The (100) surface of HgZn2S2Te (Imm2) (6.0 Å film) was studied in DFT-PBEsol, where its specific surface energy equals 0.3 J m⁻². Within DFT (LDA), the (10-10) surface of Ca6NiAs2 (P-62m, #189) (film 20.4 angstroms in thickness) (remark: doubtful: it includes the strain energy of another functional's geometry) is found to have a specific surface energy of 0.6 J m⁻².